Simulation summary

We ran PBEsol on PdPtGeSi [Pmn21] and found that its formation energy is -0.6 eV per atom.

When WZ InAs (11-20) (film 8.7 angstroms in thickness) is calculated with PBE, the ionization potential is 5.1 eV. Measurements on InAs (F-43m) find an ionisation energy of 5.3 eV (photoemission threshold).

We ran PBE on ScZr3Si4 (100) [Imm2] (film 9.5 angstroms in thickness) and found that its mean distance to the nearest neighbour is 2.582 Å, its distance between the film's outermost nuclei is 7.896 Å and its shortest distance between two atoms is 2.397 Å.

When MnFePtCo [P4mm] is calculated with MACE-MPA-0 (machine-learned potential) (remark: doubtful: it relaxed to a cell whose proportions differ from the given one's by over 8%), the formation energy is -0.1 eV per atom.

When Te substituting for Br in Ti2NF2Br [Pmmm] (16.7% Te) is calculated with PBE, the density of states within about 0.4 eV of the Fermi level is 0.362 states/eV per atom.

We ran PBEsol on HgZn3S4 (010) [Cm] (film 3.9 angstroms in thickness) and found that its electron affinity is 3.6 eV.

We ran PBE on Nb2O5 (010) [Pmmn] (film 12.9 angstroms in thickness) and found that its electron affinity is 4.4 eV. Measurements on Nb2O5 (phase not stated) find an electron affinity of 4.33 eV.

When CoNi4Si10 [Immm] is calculated with r²SCAN+rVV10 (remark: doubtful: the average over energy may be far from the value at the Fermi level itself, and can even change the other way), the density of states within about 0.4 eV of the Fermi level is 0.183 states/eV per atom.

When S substituting for Te (6-fold site) in Sn2GeSeTe2 [P3m1] (1 in 8) is calculated with LDA, the calculated gap between filled and empty levels is 0.128 eV.

When TaW2C3 [P-6m2] is calculated with PBEsol, the calculated band gap is 0.0 eV.

We ran SevenNet-l3i5 (machine-learned potential) on HfO2 [Pbca] and found that its formation energy is -3.5 eV per atom. In experiments on HfO2 (monoclinic, P21/c), the formation enthalpy is -1144.7 kJ/mol (298 K).

We ran HSE06 on a 2D form of CrSiTe3 [R-3] (2 monolayers) and found that its ionization potential is 5.3 eV.

When the (0001) surface of Ni3S2 [R32] (4.7 Å film) is calculated with PBEsol, the density of states within about 0.2 eV of the Fermi level is 1.248 states/eV per atom.

We ran PBEsol on RbNa3Li4O4 [Pm] and found that its formation energy is -1.5 eV per atom.

We ran PBE on CdZnTe2 [Pmm2] and found that its lattice constant a is 4.512 Å, its lattice constant b is 4.512 Å and its lattice constant c is 19.32 Å.

We ran PBEsol on Ga4AlIn3P8 [Pm] and found that its volume is 22 Å³ per atom.

When Cd5S3Se2 [R3m] is calculated with PBEsol, the lattice constant a is 4.194 Å and the lattice constant c is 51.45 Å.

We ran PBEsol on the (11-20) surface of AgAlTe2 [P3m1] (6.6 Å film) and found that its mean distance to the nearest neighbour is 2.606 Å, its distance between the film's outermost nuclei is 5.369 Å and its shortest distance between two atoms is 2.509 Å.

When Rh2O3(II)-type Al2O3 is calculated with rSCAN (remark: doubtful: it includes the strain energy of another functional's geometry), the formation energy is -3.3 eV per atom. Experimentally, Al2O3 (corundum, R-3c) has a formation enthalpy of -1675.7 kJ/mol (single crystal, 298.15 K, combustion calorimetry).

When Bi substituting for Sn in SnSi2Ge3 [P3m1] (1 in 4) is calculated with r²SCAN, the density of states within about 0.4 eV of the Fermi level is 0.153 states/eV per atom.

We ran PBEsol on CsRb5O6 [Imm2] and found that its mean electronic relative permittivity is 2.868 and its long-wavelength refractive index (mean over directions) is 1.693.

We ran MACE-MPA-0 (machine-learned potential) on Mg2ZnPd (110) [Fm-3m] (film 4.6 angstroms in thickness) and found that its surface energy is 0.8 J/m².

When BiSbScFeO6 [R3] is calculated with SCAN, the hole mass (harmonic mean over directions) is 2.271 m_e and the largest spin moment on one atom is 4.076 μB.

We ran r²SCAN on a neutral Ti vacancy defect (VTi) (next to 8 Si and 4 Ti) in NbTi3Si4 [Pmmm] (32-atom supercell, elemental reference states) and found that its formation energy is 1.8 eV.